Simulation summary

According to DFT-LDA, cadmium on the indium site (Cd_In) in InGaS₂ (P-6m2) (1 in 8) (remark: doubtful) has a M_tot per cell of 0.001 Bohr magnetons and a maximum site-projected spin moment of 0.000 Bohr magnetons.

According to SCAN, nitrogen on the oxygen site (N_O) (next to 1 W) in WMoO₆ (P4mm) (16.7% N) has a M_tot per cell of 1 Bohr magnetons and a maximum site-projected spin moment of 0.501 Bohr magnetons.

At the LAK level, a neutral missing cadmium atom (v_Cd) in CdInAlO₄ (R3m) (28-atom cell) shows a M_tot per cell of 2 Bohr magnetons and a maximum site-projected spin moment of 0.432 Bohr magnetons.

According to vdW-DF, nitrogen on the oxygen site (N_O) (3-fold site) in K₃NbO₈ (I-42m) (1 in 16) has a M_tot per cell of 1 Bohr magnetons and a maximum site-projected spin moment of 0.680 Bohr magnetons.

At the DFT (PBE) level, a neutral missing nitrogen atom (v_N) (next to 3 Si) in Ge₃Si₃N₈ (P31c) (28-atom cell) (remark: doubtful) shows a M_tot per cell of 1 Bohr magnetons.

According to mBJ, Au substituting for Zn in Zn2SiO4 (I-42d) (1 in 8) has a M_tot per cell of 1 Bohr magnetons and a maximum site-projected spin moment of 0.545 Bohr magnetons.

According to PW91, a neutral missing gallium atom (v_Ga) in InGaAl₂O₆ (R3) (40-atom cell) has a M_tot per cell of 3 Bohr magnetons and a maximum site-projected spin moment of 0.267 Bohr magnetons.

According to WC, sulfur on the nitrogen site (S_N) in wurtzite H₄NF (1 in 6) (remark: doubtful) has a M_tot per cell of 0.333 Bohr magnetons and a maximum site-projected spin moment of 0.013 Bohr magnetons.

At the DFT (PBE) level, cerium on the lanthanum site (Ce_La) in A-type lanthanum(III) oxide (1 in 12) shows a M_tot per cell of 0.999 Bohr magnetons and a maximum site-projected spin moment of 0.867 Bohr magnetons.

At the r2SCAN meta-GGA level, a neutral titanium-on-platinum antisite (Ti_Pt) in half-Heusler TiPtSn (24-atom cell) shows a M_tot per cell of 4.001 Bohr magnetons.

At the r2SCAN meta-GGA level, a neutral Cr vacancy in ZnCr2O4 (I41/amd) (28-atom cell) shows a M_tot per cell of 2.002 Bohr magnetons and a maximum site-projected spin moment of 2.843 Bohr magnetons.

According to r2SCAN+D4, strontium on the sodium site (Sr_Na) in monoclinic caustic soda (P2₁/m) (1 in 16) (remark: doubtful) has a M_tot per cell of 0.034 Bohr magnetons and a maximum site-projected spin moment of 0.001 Bohr magnetons.